Calculated properties

[RPBE//rev-vdW-DF2] surface Co(CO)4 splitting into Co(CO)3 and CO, all adsorbed, on Co/Si-terminated CoSi(100) precovered with 3.4 CO per nm², periodic surface cell of 1.17 square nanometres (remark: only an estimate, as no saddle converged; the top lies below the separated reactants or products): apparent activation barrier, referenced to the gas-phase reactant = -0.95 eV
[r²SCAN] amorphous In-Ga-Zn oxide (In:Ga:Zn = 1:2:1), O atom (bonded to 2 Ga and 2 Zn; 3.68 Å from the defect) at an O vacancy (charge 0; the missing O was bonded to 2 Ga and 2 Zn; nearest metals Ga at 1.3 Å, Zn at 1.8 Å, Zn at 2.0 Å, Ga at 2.4 Å and Ga at 3.2 Å) (remark: not checked against measurements; a learned potential made the glass; includes a lasting rearrangement of the glass; with the core hole its sign may differ): initial-state O 1s core-level shift (CLS) from the mean O binding energy in the defect-free film = 0.47 eV, initial-state contribution to the O 1s binding energy shift, referenced to the same atom with no defect present = -0.09 eV
[r²SCAN] amorphous In-Ga oxide (In:Ga = 1:5), O atom (bonded to 4 Ga; 2.75 Å from the defect) at an O vacancy holding one H (charge +1; as H on metal; the missing O was bonded to 1 In and 2 Ga; nearest metals Ga at 1.6 Å, In at 2.3 Å, Ga at 2.7 Å, Ga at 2.9 Å and Ga at 3.2 Å) (remark: such values missed their lab check; a learned potential made the glass; includes a lasting rearrangement of the glass): electric quadrupole coupling constant C_Q of the O-17 nucleus = -3.23 MHz, quadrupole asymmetry parameter η = 0.80
[RPBE//rev-vdW-DF2] cleavage of CH3CH2OH* into CH2CH2OH* and H* on the (0001) face of ruthenium predosed with 1.9 chd per square nanometre, 1.59 nm² cell, chd: 1,3-cyclohexadiene (remark: the clean surface's cell may differ in width): ΔEa,app (covered − clean), with gas-phase reference states = 0.52 eV